Calculated properties

## ScSbSe3 (Pnma)
PBE+D3(BJ) results
D_calc: 5.772 g/cm³
⟨dNN⟩: 2.687 Å
cell length a: 11.00 Å
b: 3.943 Å
c-axis length: 10.70 Å
average nearest-neighbor distance at the 6-coordinate Sc site: 2.767 Å

## Sn2Pb2CGe3 (R3m)
r²SCAN results
D_calc: 6.762 g/cm³
⟨dNN⟩: 2.515 Å
cell length a: 4.237 Å
c-axis length: 41.78 Å
average nearest-neighbor distance at the 4-coordinate Pb site: 2.635 Å

## Ti3InN4 (Pm-3m)
GGA-PBE results
D_calc: 6.195 g/cm³
⟨dNN⟩: 2.192 Å
cell length a: 4.385 Å
average nearest-neighbor distance at the 6-coordinate In site: 2.192 Å

## GeSnBr4 (P4/nmm)
rVV10 results
D_calc: 3.703 g/cm³
⟨dNN⟩: 2.799 Å
cell length a: 5.552 Å
c-axis length: 14.87 Å
average nearest-neighbor distance at the 13-coordinate Ge site: 4.006 Å

## Ge5HfN8 (R-3m)
GGA-PBEsol results
D_calc: 7.282 g/cm³
⟨dNN⟩: 1.949 Å
cell length a: 5.955 Å
c-axis length: 14.56 Å
average nearest-neighbor distance at the 6-coordinate Hf site: 2.121 Å

## SrSc2Si2 (P4mm)
GGA-PBE results
D_calc: 2.444 g/cm³
⟨dNN⟩: 2.744 Å
cell length a: 4.799 Å
c-axis length: 6.894 Å
average first-shell bond length around the Sr site: 3.066 Å

## Sn2CdO3 (Cmm2)
PBE+D3(BJ) results
D_calc: 6.543 g/cm³
⟨dNN⟩: 2.195 Å
cell length a: 5.436 Å
c-axis length: 4.549 Å
average nearest-neighbor distance at the 4-coordinate Cd site: 2.255 Å

## MgInCH (P4/mmm)
GGA-PBEsol results
D_calc: 5.032 g/cm³
⟨dNN⟩: 2.196 Å
cell length a: 3.381 Å
c-axis length: 4.391 Å
average nearest-neighbor distance at the 6-coordinate In site: 2.326 Å

## zincblende ZnS
GGA-PBEsol results
D_calc: 4.226 g/cm³
⟨dNN⟩: 2.317 Å
cell length a: 5.350 Å
average nearest-neighbor distance at the 4-coordinate S site: 2.317 Å
observed: density = 4.1 g/cm³ (zinc blende, average for mineral), a = 5.409 Å (β, 300 K)

## WVGe2 (Pmm2)
GGA-PBE results
D_calc: 10.33 g/cm³
⟨dNN⟩: 2.593 Å
cell length a: 3.046 Å
b: 3.877 Å
c-axis length: 5.174 Å
average nearest-neighbor distance at the 6-coordinate Ge site: 2.606 Å

## SrBaZr2O6 (P4/mmm)
r²SCAN results
D_calc: 5.731 g/cm³
⟨dNN⟩: 2.253 Å
cell length a: 4.178 Å
c-axis length: 8.356 Å
average nearest-neighbor distance at the 12-coordinate Ba site: 2.980 Å

## In7Sn (P-6m2)
GGA-PBEsol results
D_calc: 7.492 g/cm³
average nearest-neighbor distance at the 12-coordinate Sn site: 3.309 Å

## SnTiSe2Te2 (P3m1)
rev-vdW-DF2 results
D_calc: 5.961 g/cm³
⟨dNN⟩: 2.772 Å
cell length a: 3.657 Å
c-axis length: 13.94 Å
average nearest-neighbor distance at the 6-coordinate Sn site: 2.978 Å

## HCdOBr (P63mc)
GGA-PBE results
D_calc: 4.972 g/cm³
⟨dNN⟩: 1.791 Å
cell length a: 3.807 Å
c-axis length: 11.14 Å
average nearest-neighbor distance at the 6-coordinate Br site: 2.896 Å

## PbFe2TiO6 (R3)
GGA-PBE results
D_calc: 6.560 g/cm³
⟨dNN⟩: 1.997 Å
cell length a: 5.331 Å
c-axis length: 14.28 Å
average nearest-neighbor distance at the 6-coordinate Ti site: 2.005 Å

## Li4Au2GePb (R3m)
GGA-PBE results
D_calc: 8.530 g/cm³
⟨dNN⟩: 2.686 Å
cell length a: 4.556 Å
c-axis length: 22.79 Å
average nearest-neighbor distance at the 8-coordinate Ge site: 2.725 Å

## Be4TiV (F-43m), +0.8% isotropic strain within the (110) plane
GGA-PBEsol results
D_calc: 3.582 g/cm³
⟨dNN⟩: 2.339 Å
shortest V–X distance (X in the first shell): 2.598 Å
longest center-to-vertex distance in the V coordination polyhedron: 2.743 Å
out-of-plane strain normal to (110): -0.393 %

## MoNbSe4 (Cmmm)
GGA-PBE results
D_calc: 6.170 g/cm³
⟨dNN⟩: 2.536 Å
cell length a: 8.898 Å
b: 8.949 Å
c-axis length: 3.412 Å
average nearest-neighbor distance at the 6-coordinate Nb site: 2.576 Å

## BeS3 (P-421m)
GGA-PBEsol results
D_calc: 2.256 g/cm³
⟨dNN⟩: 2.116 Å
cell length a: 6.071 Å
c-axis length: 4.201 Å
average nearest-neighbor distance at the 12-coordinate Be site: 3.212 Å

## SbB3N2P2 (Pm), at 20 GPa
GGA-PBEsol results
D_calc: 5.257 g/cm³
⟨dNN⟩: 1.733 Å
average first-shell bond length around the B site: 1.560 Å

## MnB4 (Pnnm), collinear AFM, moments changing sign from one (110) plane to the next
GGA-PBE results
D_calc: 4.484 g/cm³
⟨dNN⟩: 1.776 Å
observed: MnB4 (monoclinic): density = 4.45 g/cm³ (theoretical density from lattice)

## beta-GaN
GGA-PBE results
D_calc: 5.906 g/cm³
⟨dNN⟩: 1.970 Å
cell length a: 4.549 Å
average nearest-neighbor distance at the 4-coordinate Ga site: 1.970 Å
observed: density = 6.095 g/cm³ (zincblende), a = 4.52 Å (cubic, 300 K)

## CdGeO2 (Pnma)
rev-vdW-DF2 results
D_calc: 5.952 g/cm³
⟨dNN⟩: 1.960 Å
cell length a: 6.765 Å
b: 4.637 Å
c-axis length: 7.720 Å
average nearest-neighbor distance at the 4-coordinate Cd site: 2.330 Å

## YScB2N4 (P4/mmm)
GGA-PBEsol results
D_calc: 4.117 g/cm³
⟨dNN⟩: 1.879 Å
cell length a: 3.115 Å
c-axis length: 8.793 Å
average nearest-neighbor distance at the 6-coordinate B site: 2.205 Å